Simulation summary

At the r2SCAN+rVV10 level, a surface Si atom (bonded to 3 Si, and to N of the adsorbate; 0.4 Å below the adsorbate-free surface's top heavy atom; one of 2 alike) beside intact adsorbed Zr(NMe2)4 on bare (100)-oriented silicon surface with asymmetric dimers in a primitive (2×2) pattern (surface concentration Γ = 0.85 nm⁻²) shows a shortest Si–Si bond length of 2.34 Å, a d_max(Si–Si) of 2.40 Å and a substrate–adsorbate bond distance d(Si–N) of 1.84 Å.